Calculated properties

Within PBE0-D3(BJ) on r2SCAN+rVV10 geometries, the reaction Ge-O + H2 → Ge-H + H-O of one molecule with one Ge-O bond in amorphous GeO<sub>2</sub> network (scission of a representative 1.74 Å bond, with 4 O around the attacked germanium and 2 Ge subtending 126° at the leaving oxygen) (remark: a learned potential made the glass; reducing the cations instead may be far more favourable) is found to have a computed zone-center band gap of the transition-state supercell of 5.01 eV and a computed band gap E<sub>g</sub> of the simulation cell (Γ point, product) of 5.77 eV. The reaction Si-O + HF → Si-F + H-O of one molecule with one Si-O bond in carbon-doped oxide (SiCOH) with one CH3 per Si (amorphous Si<sub>22</sub>C<sub>22</sub>O<sub>33</sub>H<sub>66</sub> model) (attack at the Si of one SiO3C1 unit, 1.63 Å bond taken as typical, leaving O shared by 2 Si with a bridging angle of 133°) was studied in PBE0-D3(BJ) on r2SCAN+rVV10 geometries (remark: the glass is a bond-switching model), where its computed Γ-point band gap of the cell before the molecule is introduced equals 7.60 eV, its computed E<sub>g</sub> (supercell, Γ, pre-reaction complex) equals 7.67 eV, its computed zone-center band gap of the transition-state supercell equals 7.65 eV and its computed band gap E<sub>g</sub> of the simulation cell (Γ point, product) equals 7.59 eV. Within PBE0-D3(BJ) on r2SCAN+rVV10 geometries, the reaction Hf-O + HF → Hf-F + H-O of one molecule with one Hf-O bond in amorphous HfAl2O5 (at one 2.07 Å bond picked for a low product, with the attacked Hf bonded to 7 O, and the leaving O to 2 Al and 1 Hf at angles of 103° and 104° to the bond) (remark: a learned potential made the glass; the molecule splits at another bond first; the attacked bond doesn't fully break) is found to have a computed band gap E<sub>g</sub> of the simulation cell (Γ point, product) of 6.43 eV. Within PBE0-D3(BJ) on r2SCAN+rVV10 geometries, the reaction Al-N + NH3 → Al-NH2 + H-N of one molecule with one Al-N bond in amorphous AlN network (at one representative 1.84 Å Al–N bond, attacked Al coordinated by 4 N, leaving N by 4 Al at 85°, 126° and 129° to that bond) (remark: a learned potential made the glass) is found to have a computed Γ-point band gap of the cell before the molecule is introduced of 4.45 eV and a computed E<sub>g</sub> (supercell, Γ, pre-reaction complex) of 4.55 eV. The reaction Si-N + H2O → Si-OH + H-N of one molecule with one Si-N bond in hydrogenated amorphous SiCN with 39 atomic percent hydrogen (simulated as Si<sub>36</sub>N<sub>22</sub>C<sub>28</sub>H<sub>54</sub>) (one bond picked for low TS energy, r = 1.75 Å, attacked Si coordination: 1 H + 3 N, leaving N coordination: 3 Si (113°, 122° to the bond)) was studied in PBE0-D3(BJ) on r2SCAN+rVV10 geometries (remark: the glass is a bond-switching model), where its computed Γ-point band gap of the cell before the molecule is introduced equals 5.49 eV, its computed E<sub>g</sub> (supercell, Γ, pre-reaction complex) equals 5.55 eV and its computed band gap E<sub>g</sub> of the simulation cell (Γ point, product) equals 5.63 eV. Within PBE0-D3(BJ) on r2SCAN+rVV10 geometries, the reaction Si-O + CH3OH → Si-OCH3 + H-O of one molecule with one Si-O bond in amorphous SiO<sub>2</sub> network (scission of a representative 1.63 Å bond, with 4 O around the attacked silicon and 2 Si subtending 126° at the leaving oxygen) (remark: a learned potential made the glass; the highest of 2 saddles) is found to have a computed zone-center band gap of the transition-state supercell of 7.39 eV. The reaction Si-O + H2O → Si-OH + H-O of one molecule with one Si-O bond in amorphous Zn<sub>2</sub>SiO<sub>4</sub> network (one scissile bond (1.62 Å, chosen for a low TS), attacked Si center bound to 4 O, leaving-group O to 1 Si and 2 Zn at 95° and 142° to the scissile bond) was studied in PBE0-D3(BJ) on r2SCAN+rVV10 geometries (remark: a learned potential made the glass), where its computed Γ-point band gap of the cell before the molecule is introduced equals 4.84 eV and its computed E<sub>g</sub> (supercell, Γ, pre-reaction complex) equals 4.89 eV. Within PBE0-D3(BJ) on r2SCAN+rVV10 geometries, the reaction Ti-O + H2O → Ti-OH + H-O of one molecule with one Ti-O bond in amorphous SrTiO<sub>3</sub> network (at one 1.8 Å bond chosen for a low-energy saddle point, where the Ti under attack has 5 O neighbours and the leaving O has 1 Ti and 3 Sr, its other bonds lying at 100°, 100° and 106° to this one) (remark: a learned potential made the glass; the attacked bond doesn't fully break; a higher saddle may lie on the way) is found to have a computed zone-center band gap of the transition-state supercell of 5.44 eV. The reaction B-O + NH3 → B-NH2 + H-O of one molecule with one B-O bond in borosilicate glass with four B to 15 Si (modelled as Si30B8O72) (at one 1.36 Å bond picked for a low transition state, with the attacked B bonded to 3 O, and the leaving O to 1 B and 1 Si at an angle of 141° to the bond) was studied in r2SCAN+rVV10 (remark: the glass is a bond-switching model), where its computed Γ-point band gap of the cell before the molecule is introduced equals 6.20 eV, its computed E<sub>g</sub> (supercell, Γ, pre-reaction complex) equals 5.70 eV, its computed zone-center band gap of the transition-state supercell equals 5.34 eV and its computed band gap E<sub>g</sub> of the simulation cell (Γ point, product) equals 5.57 eV. Within r2SCAN+rVV10, the reaction Si-N + HF → Si-F + H-N of one molecule with one Si-N bond in amorphous SiBCN with 8% H (modelled as Si28B24N54C8H10) (at one 1.67 Å bond picked as typical, with the attacked Si bonded to 3 N and 1 C, and the leaving N to 3 Si at angles of 124° and 140° to the bond) (remark: the glass is a bond-switching model; this glass's gap and easiest reactions may be those of defects) is found to have a computed Γ-point band gap of the cell before the molecule is introduced of 2.25 eV. The reaction Si-N + NH3 → Si-NH2 + H-N of one molecule with one Si-N bond in amorphous Si<sub>4</sub>O<sub>5</sub>N<sub>2</sub> network (for one typical Si–N bond of length 1.76 Å, Si bound to 3 O and 1 N, departing N bound to 3 Si, Si–N–Si angles of 111° and 119° to this bond) was studied in r2SCAN+rVV10 (remark: a learned potential made the glass; a higher saddle may lie on the way), where its computed zone-center band gap of the transition-state supercell equals 3.98 eV. Within PBE0-D3(BJ) on r2SCAN+rVV10 geometries, the reaction B-O + HCl → B-Cl + H-O of one molecule with one B-O bond in BPSG with an atomic ratio B:P:Si = 3:2:14 (modeled as Si<sub>28</sub>B<sub>6</sub>P<sub>4</sub>O<sub>75</sub>) (one representative 1.35 Å B–O bond in a 142° B–O–Si linkage, with 3 O ligands on the attacked B and 1 B and 1 Si on the leaving O) (remark: the glass is a bond-switching model; the highest of 2 saddles) is found to have a computed zone-center band gap of the transition-state supercell of 7.51 eV. The reaction Si-O + H2O → Si-OH + H-O of one molecule with one Si-O bond in amorphous HfSiO<sub>4</sub> network (one scissile bond (1.65 Å, chosen for a low TS), attacked Si center bound to 4 O, leaving-group O to 1 Si and 2 Hf at 102° and 127° to the scissile bond) was studied in PBE0-D3(BJ) on r2SCAN+rVV10 geometries (remark: a learned potential made the glass; the attacked bond doesn't fully break), where its computed band gap E<sub>g</sub> of the simulation cell (Γ point, product) equals 6.79 eV. The reaction Hf-N + HF → Hf-F + H-N of one molecule with one Hf-N bond in amorphous Hf<sub>2</sub>Si<sub>2</sub>O<sub>5</sub>N<sub>2</sub> network (one bond picked for low TS energy, r = 2.09 Å, attacked Hf coordination: 3 O + 3 N, leaving N coordination: 1 Si + 2 Hf (111°, 122° to the bond)) was studied in PBE0-D3(BJ) on r2SCAN+rVV10 geometries (remark: a learned potential made the glass), where its computed Γ-point band gap of the cell before the molecule is introduced equals 4.96 eV. The reaction Hf-O + NH3 → Hf-NH2 + H-O of one molecule with one Hf-O bond in amorphous HfO<sub>2</sub> network (local geometry of one site picked for low-energy transition and final states: 1.92 Å bond from the attacked Hf (7 O ligands) to the leaving O (bound to 2 Hf, 113° apart)) was studied in PBE0-D3(BJ) on r2SCAN+rVV10 geometries (remark: a learned potential made the glass; the attacked bond doesn't fully break), where its computed zone-center band gap of the transition-state supercell equals 5.96 eV and its computed band gap E<sub>g</sub> of the simulation cell (Γ point, product) equals 6.30 eV. Within PBE0-D3(BJ) on r2SCAN+rVV10 geometries, the reaction Si-O + HCl → Si-Cl + H-O of one molecule with one Si-O bond in organosilicate glass (SiCOH) with two methyl groups to three Si (modelled as Si27C18O45H54) (at one 1.62 Å bond picked as typical, with the attacked Si bonded to 3 O and 1 C, and the leaving O to 2 Si at an angle of 150° to the bond) (remark: the glass is a bond-switching model) is found to have a computed Γ-point band gap of the cell before the molecule is introduced of 7.91 eV, a computed E<sub>g</sub> (supercell, Γ, pre-reaction complex) of 7.94 eV, a computed zone-center band gap of the transition-state supercell of 7.46 eV and a computed band gap E<sub>g</sub> of the simulation cell (Γ point, product) of 7.86 eV. Within r2SCAN+rVV10, the reaction Si-N + CH3OH → Si-OCH3 + H-N of one molecule with one Si-N bond in amorphous silicon nitride with 20 at.% incorporated H (SiN:H, simulated as Si<sub>44</sub>N<sub>62</sub>H<sub>26</sub>) (at a typical 1.76 Å bond making Si–N–Si angles of 120° and 122°, target Si bonded to 4 N, leaving N to 3 Si) (remark: the glass is a bond-switching model; the attacked bond doesn't fully break) is found to have a computed band gap E<sub>g</sub> of the simulation cell (Γ point, product) of 4.21 eV. Within PBE0-D3(BJ) on r2SCAN+rVV10 geometries, the reaction Si-Si + HF → Si-F + H-Si of one molecule with one Si-Si bond in hydrogenated amorphous silicon (a-Si:H) containing 10% hydrogen (H<sub>12</sub>Si<sub>108</sub> supercell) (at a 2.37 Å bond chosen as representative, where the Si under attack is bound to 4 Si and the departing Si to 4 Si, the latter's back bonds at 90°, 96° and 116° to the bond) (remark: a learned potential made the glass) is found to have a computed Γ-point band gap of the cell before the molecule is introduced of 2.33 eV, a computed E<sub>g</sub> (supercell, Γ, pre-reaction complex) of 2.30 eV and a computed band gap E<sub>g</sub> of the simulation cell (Γ point, product) of 2.33 eV. Within PBE0-D3(BJ) on r2SCAN+rVV10 geometries, the reaction Si-N + NH3 → Si-NH2 + H-N of one molecule with one Si-N bond in amorphous Si<sub>2</sub>N<sub>2</sub>O network (for one typical Si–N bond of length 1.69 Å, Si bound to 1 O and 3 N, departing N bound to 3 Si, Si–N–Si angles of 90° and 156° to this bond) (remark: a learned potential made the glass) is found to have a computed Γ-point band gap of the cell before the molecule is introduced of 4.96 eV and a computed E<sub>g</sub> (supercell, Γ, pre-reaction complex) of 5.01 eV. Within PBE0-D3(BJ) on r2SCAN+rVV10 geometries, the reaction Si-N + NH3 → Si-NH2 + H-N of one molecule with one Si-N bond in hydrogenated amorphous silicon carbonitride (SiCN:H) with 21% H (modelled as Si46N32C26H28) (at one 1.73 Å bond picked as typical, with the attacked Si bonded to 1 H, 2 N and 1 C, and the leaving N to 3 Si at angles of 123° and 126° to the bond) (remark: the glass is a bond-switching model; this glass's gap and easiest reactions may be those of defects; the attacked bond doesn't fully break) is found to have a computed zone-center band gap of the transition-state supercell of 2.95 eV and a computed band gap E<sub>g</sub> of the simulation cell (Γ point, product) of 2.71 eV. Within PBE0-D3(BJ) on r2SCAN+rVV10 geometries, the reaction Si-O + H2O → Si-OH + H-O of one molecule with one Si-O bond in amorphous ZrSiO<sub>4</sub> network (one representative 1.58 Å Si–O bond in a 140° Si–O–Zr linkage, with 4 O ligands on the attacked Si and 1 Si and 1 Zr on the leaving O) (remark: a learned potential made the glass; the attacked bond doesn't fully break) is found to have a computed zone-center band gap of the transition-state supercell of 6.06 eV and a computed band gap E<sub>g</sub> of the simulation cell (Γ point, product) of 6.25 eV. Within r2SCAN+rVV10, the reaction Si-O + HF → Si-F + H-O of one molecule with one Si-O bond in Si<sub>32</sub>P<sub>4</sub>O<sub>74</sub> model of phosphosilicate glass with one phosphorus atom per eight silicon atoms (scission of one 1.63 Å bond chosen for its low-energy product, with 4 O around the attacked silicon and 2 Si subtending 156° at the leaving oxygen) (remark: the glass is a bond-switching model) is found to have a computed Γ-point band gap of the cell before the molecule is introduced of 5.85 eV, a computed E<sub>g</sub> (supercell, Γ, pre-reaction complex) of 5.77 eV, a computed zone-center band gap of the transition-state supercell of 5.83 eV and a computed band gap E<sub>g</sub> of the simulation cell (Γ point, product) of 5.83 eV.